Computed values

At the HSE06 level, a B interstitial (B_i) in ordered Mg0.25Zn0.75Se (P-43m, cubic) (an ordered alloy) shows a nearest-neighbour B–Se distance, charge state +3 of 1.97 angstrom, a nearest-neighbour B–Zn distance, charge state +1 of 1.97 angstrom, a nearest-neighbour B–Se distance, charge state 0 of 1.87 angstrom and a nearest-neighbour B–Se distance, charge state -1 of 1.94 angstrom. According to HSE06, a B-on-Se substitution (BSe) in zinc(II) selenide has a nearest-neighbour B–Se distance, charge state +3 of 1.98 angstrom and a B off-site displacement, q = +3 of 2.39 angstrom.